First-principles data

rev-vdW-DF2 gives the conversion of CH* + O* to OH* + C* on the W(110) slab a C-H distance in the transition state (breaking bond) of 1.59 Å, a H-O distance in the transition state (forming bond) of 1.24 Å, a magnitude of the transition state's imaginary frequency (rigid slab) of 1519 cm-1, a net Bader charge on the adsorbate in the transition state of -1.96 e and a zero-point correction to the forward barrier of -0.13 eV.
PBE0-D3(BJ) gives the gas-phase reaction BCl2(NH2) → BCl2 + NH2 (remark: not checked against measurements) a bond dissociation enthalpy at 298 K of 553.6 kJ/mol and a reaction entropy at 298 K and 1 bar of 171 J/(mol K).
PBEsol gives the polar Pca2₁ phase of HfO₂ with 9.38 cat.% Ni and compensating vacancies on 4.69% of O sites (fully relaxed, one Hf₂₉Ni₃O₆₁ SQS, uniform shift-across (SA) switching path through Pbcm, O passing through the cation planes) (remark: the same calculation in r2SCAN+rVV10 missed its lab check; real films switch at far lower fields) an intrinsic coercive field from the path's steepest slope (forward) of 23.4 MV/cm and an intrinsic coercive field from the path's steepest slope (backward) of 9.6 MV/cm.
LAK on r2SCAN geometries predicts that an In atom (bonded to 4 O; to 5 O without the defect; 2.33 Å from the defect) at an O vacancy holding one H (charge -1; as H on metal; the missing O was bonded to 1 In, 1 Ga and 1 Zn; nearest metals In at 1.7 Å, In at 2.0 Å, In at 2.3 Å, Zn at 2.3 Å and Zn at 3.7 Å) in amorphous multicomponent oxide with In, Ga and Zn cations in a mole ratio of 5:1:6 (remark: such values missed their lab check, which had only other elements; a learned potential made the glass; the structure isn't a minimum in HSE06; metals trap two of the electrons, and in HSE06 such forms are almost never as stable as charge +1) has a quadrupole coupling C_Q of ¹¹⁵In of 216 MHz.
ωB97X-D3(BJ) gives the transition structure for MoH(C₆H₆)(NH₂)(CO)₂ formation from Mo(C₆H₆)(CO)₂ and NH₃ by gas-phase oxidative addition (singlet reaction channel) a N-H distance (breaking bond) of 1.66 Å, a N-H Mayer bond order (breaking bond) of 0.27, a Mo-N distance (forming bond) of 2.18 Å, a Mo-N Mayer bond order (forming bond) of 0.70, a Mo-H distance (forming bond) of 1.69 Å and a Mo-H Mayer bond order (forming bond) of 0.51.
rev-vdW-DF2 gives a cluster of 5 Cu atoms on the 2×1-reconstructed Ge(100) surface with one H adsorbed on each dimer atom (lowest-energy structure found, unreacted with the surface) (remark: the same calculation in r2SCAN+rVV10 missed its lab check; rests on an intact structure that is metastable against reacting with the surface) an energy per atom relative to the bulk metal of 1.16 eV, a binding energy per atom against free atoms (positive if bound) of 2.44 eV and an energy to split into adsorbed clusters of 3 and 2 atoms of 1.20 eV.
LAK with a full core hole on r2SCAN geometries gives an O atom (of a hydroxyl; neighbours Zn at 1.94 Å (which has 4 O), Zn at 1.98 Å (4 O), Zn at 2.16 Å (4 O); H at 0.998 Å; 1.0 Å from the defect) at interstitial H (charge +1; as a hydroxyl; nearest metals Zn at 2.2 Å, Zn at 2.4 Å, Ga at 2.4 Å, Zn at 2.5 Å and Zn at 2.5 Å) in amorphous multicomponent oxide with In, Ga and Zn cations in a mole ratio of 1:3:2 (broadened by 1 eV, energy scale aligned to the experimental peak of ZnO) (remark: not checked against measurements; a learned potential made the glass) a peak cross-section of the O K-edge absorption (1st of 3 peaks) of 1.08 Mb, a peak cross-section of the O K-edge absorption (2nd of 3 peaks) of 0.87 Mb and a peak cross-section of the O K-edge absorption (3rd of 3 peaks) of 1.10 Mb.
rev-vdW-DF2 gives Ru_4/m-ZrO₂(-111) (clean surface) (lowest-energy structure found, unreacted with the surface) (remark: the same calculation in r2SCAN+rVV10 missed its lab check) an energy per atom relative to the bulk metal of 2.70 eV, a binding energy per atom against free atoms (positive if bound) of 4.46 eV and an energy to split into adsorbed clusters of 2 and 2 atoms of 2.59 eV.
r²SCAN predicts that cubic iridium [Fm-3m] (under uniaxial tension along [110], all other stress components relaxed) (remark: this method missed its lab check; in r2SCAN an instability sets in before the peak) has an ideal tensile strength (first peak of the true stress) of 30.3 GPa and a ratio of the ideal strength to the Young's modulus of 0.049.
HSE06 on r2SCAN geometries gives an O atom (bonded to 1 In and 2 Ga; 3.43 Å from the defect) at interstitial H (charge +1; as a hydroxyl; nearest metals Ga at 2.3 Å, Ga at 2.6 Å, Ga at 2.6 Å, Ga at 2.7 Å and Ga at 2.9 Å) in amorphous In-Ga oxide (In:Ga = 1:5) (remark: such values missed their lab check; a learned potential made the glass) a quadrupole coupling C_Q of ¹⁷O of 5.66 MHz.
CCSD(T)//ωB97X-D3(BJ) gives the gas-phase dissociative electron attachment e⁻ + ZnMe(OMe) → ZnMe⁻ + OCH3 (remark: not checked against measurements) a thermochemical threshold energy at 0 K of 3.04 eV.
DD-r2SCAN predicts that Asᵢ in silicon (net magnetization 0 μB (q = +1), 1 μB (q = 0)) (remark: one vibration describes it poorly; such barriers missed their lab check, and real ones can be far lower) has a Marcus capture barrier (electron capture at charge +1) of 0.25 eV, a classical capture barrier from the configuration-coordinate curves (hole capture at charge 0) of 0.00 eV and a Marcus capture barrier (hole capture at charge 0) of 0.00 eV.
RPBE//rev-vdW-DF2 gives CH₃CH(ads) on CoSi₂(110) with Co/Si termination (remark: the same calculation in rev-vdW-DF2 missed its lab check) a formation energy (against CH4(g) and H2(g)) of 1.65 eV.
r2SCAN+SOC predicts that PtIn2 [Fm-3m] (remark: not checked against measurements) has a product ρλ of resistivity and mean free path (constant mean free path) of 9.81 ×10⁻¹⁶ Ω m².
a mean-field microkinetic model on r2SCAN+rVV10//rev-vdW-DF2 (worse than guessing on published processes) gives thermal ALD of IrAl on Al/Ir-terminated IrAl(110) from Ir(acac)(CO)2, then AlH(CH3)2 (doses: 10 Pa for 2 s then 100 Pa for 10 s, with 5 s purges, acac: acetylacetonate) (remark: this model missed its lab check; growth from the precursor alone may be false; the model has no sink for the precursor's carbon, so any that stays limits growth; no growth of IrAl, with solid Al2O3 favoured; that may be false, as this functional puts deposition too far uphill; not yet steady) a net Al growth per cycle (100 °C) of 0.00 atoms/nm² and a net Ir growth per cycle (100 °C) of 0.0052 atoms/nm².
r2SCAN ΔSCF on r2SCAN+rVV10 geometries predicts that a surface Al atom (bonded to 6 Ru and Al, and to O of the adsorbate; 0.1 Å above the adsorbate-free surface's top heavy atom; one of 2 alike) beside intact adsorbed Si(OEt)4 on pristine RuAl(110) (1.00 nm⁻² coverage) (remark: its lab check passed, but had no case like this; at best metastable, as a reacted form is lower) has a core-level Al 2p3/2 binding-energy shift (relative to the substrate's own line) of 0.59 eV, an initial-state part of the Al 2p3/2 shift (relative to the substrate's own line) of 0.62 eV and a final-state (screening) part of the Al 2p3/2 shift (relative to the substrate's own line) of -0.03 eV.
LAK on r2SCAN geometries gives an O atom (bonded to 3 Ga; 2.99 Å from the defect) at an O vacancy holding one H (charge +1; as H on metal; the missing O was bonded to 4 Ga; nearest metals Ga at 1.8 Å, Ga at 2.1 Å, Ga at 2.2 Å, Ga at 2.3 Å and Ga at 3.4 Å) in amorphous Ga₂O₃ (a-Ga₂O₃) (remark: such values missed their lab check; a learned potential made the glass) a quadrupole coupling C_Q of ¹⁷O of 4.90 MHz.
ωB97M-V//PBE0-D3(BJ) gives the gas-phase reaction MoOCl3 + H2 → Mo(O)HCl2 + HCl (remark: not checked against measurements) a reaction enthalpy at 298 K of 72.6 kJ/mol, a Gibbs energy of reaction at 298 K and 1 bar of 65 kJ/mol, a Gibbs energy of reaction at 500 K and 1 bar of 60 kJ/mol and a Gibbs energy of reaction at 700 K and 1 bar of 55 kJ/mol.
HSE06 (partly with r2SCAN force constants) + T-matrix and Boltzmann transport gives interstitial Cl in C [Fd-3m] (charge +1, no free-carrier scattering) (remark: the same calculation in r2SCAN missed its lab check on dopants that give free carriers; from a small supercell, whose images affect the defect strongly) a threshold defect concentration (lowering the lattice thermal conductivity at 300 K by 10%) of 1.3e+18 cm⁻³ and a threshold defect concentration (lowering the lattice thermal conductivity at 300 K by 50%) of 1.7e+19 cm⁻³.
a collision-limit estimate on ωB97M-V//PBE0-D3(BJ) predicts that the gas-phase reaction GaHMe2 → GaMe2 + H (remark: not checked against measurements) has a log10 of an upper bound on the high-pressure rate constant in s⁻¹ (200 °C) of -20.6, a log10 of an upper bound on the high-pressure rate constant in s⁻¹ (300 °C) of -14.1 and a log10 of an upper bound on the high-pressure rate constant in s⁻¹ (400 °C) of -9.5.
r2SCAN-D4//ωB97X-D3(BJ) predicts that the gas-phase dissociation MnMe(CO)2 → MnMe(CO) + CO (remark: not checked against measurements; a structure keeps a stray imaginary mode) has a bond dissociation energy at 0 K of 0.83 eV.
ωB97X-D3(BJ) gives gaseous SnMe2(vinyl)⁺ (singlet, cation of: dimethyl(vinyl)tin) a shortest Sn-C distance (center to ligand) of 2.069 Å, a longest Sn-C distance (center to ligand) of 2.099 Å, a smallest C-Sn-C angle of 118 degrees and a largest C-Sn-C angle of 121 degrees.
scalar-relativistic MP2 gives a two-atom system of uncharged Ne and W in free space (lowest-energy state found, with respect to the isolated atoms) (remark: not checked against measurements; lacks spin-orbit coupling, which matters here) an interaction energy (2.4 Å apart) of 0.483 eV, an interaction energy (2.6 Å apart) of 0.267 eV, an interaction energy (2.8 Å apart) of 0.144 eV and an interaction energy (3 Å apart) of 0.074 eV.
scalar-relativistic ωB97M-V predicts that a two-atom system of uncharged Ca and Sn in free space (lowest-lying state found, central collision (b = 0), energy in the centre-of-mass frame) (remark: not checked against measurements) has a distance of closest approach (at 1000 eV) of 0.603 Å and a distance of closest approach (at 3000 eV) of 0.4105 Å.
r²SCAN gives an O atom (bonded to 1 Ti at 1.93 Å and 2 Hf at 2.13 to 2.25 Å; 3.1 Å from the defect's centre; 2.1 Å into the monoclinic HfO2(010) from the electrode's outer plane) at O on N's site (in the electrode's outer plane) in a stack of MIM structure with a monoclinic HfO₂(010) dielectric, TiN(001) electrodes and 3.7 × 10¹⁴ cm⁻² of excess O (remark: one small model of the interface) a Bader charge of O (ground state) of -1.30 e and a gain of electrons on the atom with a core hole (in the bands within about 1 eV of the Fermi level) of 0.00.
r2SCAN+rVV10//rev-vdW-DF2 gives O-covered Pt(111) surface (atomic O adlayer) (simulation cell of 1.29 nm² in the surface plane) (remark: lies above a mixture of thinner and denser layers in rev-vdW-DF2) a mean formation energy per adsorbate (12.4 per nm², against O2(g)) of -0.68 eV and a mean formation energy per adsorbate (13.2 per nm², against O2(g)) of -0.60 eV.
harmonic transition-state theory on rev-vdW-DF2 predicts that the reaction Mo(PhEt)2* → Mo(cyclo[C(CHCH3)CHCHCHCHCH])(PhEt)* + H* on Mo(110) precovered with 9.1 H per nm² (1.75 nm² cell, PhEt: ethylbenzene) (remark: this method missed its lab check on clean surfaces' barriers; may be too fast, as any rise to the separated fragments isn't counted) has a log10 of the forward rate constant in s⁻¹ (200 °C) of 11.5, a log10 of the forward rate constant in s⁻¹ (300 °C) of 11.8 and a log10 of the forward rate constant in s⁻¹ (400 °C) of 12.1.
HSE06 (partly with r2SCAN force constants) + T-matrix and Boltzmann transport gives Feᵢ in corundum (aluminum oxide) (net charge +2 per defect, number density 1 x 10^20/cm^3, scattering by free charge carriers excluded) (remark: the same calculation in r2SCAN missed its lab check on dopants that give free carriers; the defect's scattering is probably a little low) a lattice thermal conductivity at 300 K (perpendicular to c) of 29.3 W/(m K) and a lattice thermal conductivity at 300 K (along c) of 30.6 W/(m K).
ωB97M-V//ωB97X-D3(BJ) gives the gas-phase dissociative ionization e⁻ + HfCl4(PMe3) → HfCl4 + PMe3⁺ + 2 e⁻ (remark: not checked against measurements) a thermochemical threshold energy at 0 K of 8.84 eV.
B3LYP-D4/C-PCM with no outer waters gives aqueous [Al(C4H2O4)(H2O)4]⁺ (octahedral, singlet, ligand bound by 2 carboxyl O; ligand, in any protonation state: maleate) a bond length from Al to the ligand's carboxyl O of 1.820 Å, a shortest bond length from Al to water of 1.942 Å and a longest bond length from Al to water of 1.952 Å.
CCSD(T)//ωB97X-D3(BJ) predicts that the gas-phase ion-pair formation e⁻ + RuCl4 → RuCl3⁺ + Cl⁻ + e⁻ (remark: not checked against measurements; a ground state's spin is unsure) has a thermochemical threshold energy at 0 K of 8.39 eV.
PBEsol + defect scattering theory gives Nb on Si's site in MoSi2 [I4/mmm] (remark: not checked against measurements; only the initial slope, as a whole at.% may add far less; may not be converged with the cell's size) a residual resistivity in the dilute limit (averaged over directions) of 30.0 μΩ cm per at.%.